tetragonal Zn$_{2}$Rh$_{4}$TiGe in P4/mmm, No. 123
functional: r²SCAN
volume per atom: 13.6 Å³/atom

YMnFeAl2C in Pmmm
functional: PET-OMat-S (machine-learned potential)
volume per atom: 14.0 Å³/atom

trigonal HfTa$_{4}$VC$_{6}$ in P$\bar{3}$m1, No. 164
functional: PET-OMAD-S (machine-learned potential)
volume per atom: 10.8 Å³/atom

orthorhombic nitrous oxide in Pnma, No. 62
functional: r2SCAN+D4
volume per atom: 15.2 Å³/atom

rhombohedral TlBa$_{2}$IO$_{6}$ in R$\bar{3}$, No. 148
functional: r²SCAN
volume per atom: 17.1 Å³/atom

orthorhombic In$_{4}$PBiSb$_{2}$ in Amm2, No. 38
functional: r2SCAN+SOC
volume per atom: 33.5 Å³/atom

tetragonal ordered IrGa$_{0.5}$Al$_{0.5}$ in P4/mmm, No. 123
functional: PBEsol
volume per atom: 13.6 Å³/atom

LuTaP2 in P63/mmc
functional: PBEsol
volume per atom: 17.5 Å³/atom

cubic SnZnAg in F$\bar{4}$3m, No. 216
functional: HSE06
volume per atom: 21.8 Å³/atom

Ba2CaB2S6 in C2/m
functional: r²SCAN
volume per atom: 24.2 Å³/atom

rhombohedral MoV$_{4}$ in R$\bar{3}$m, No. 166, pressure: 8 GPa
functional: r²SCAN
volume per atom: 13.2 Å³/atom

β-InSe in P63/mmc, -1% uniaxial strain along [11-20]
functional: PET-OMAD-S+D3(BJ) (machine-learned potential)
volume per atom: 27.4 Å³/atom